{"formula": "wurtzite GaN", "sg": "P63mc", "case": "As on Ga's site, charge +2, no free-carrier scattering, 1e20 defects/cm³, averaged over directions", "xc": "PBEsol (partly with r2SCAN force constants) + T-matrix and Boltzmann transport", "remark": "the same calculation in r2SCAN missed its lab check on dopants that give free carriers; the defect's scattering is probably a little low", "lattice thermal conductivity at 300 K (with only the defect's force-constant change) [W/(m K)]": 166}
{"formula": "4H-carborundum", "case": "Se atom occupying a C lattice site, 4H polytype, hexagonal (h) C site, neutral, 1e20 defects/cm³", "xc": "r2SCAN + T-matrix and Boltzmann transport", "remark": "this method missed its lab check", "lattice thermal conductivity at 300 K (perpendicular to c) [W/(m K)]": 174, "lattice thermal conductivity at 300 K (along c) [W/(m K)]": 156}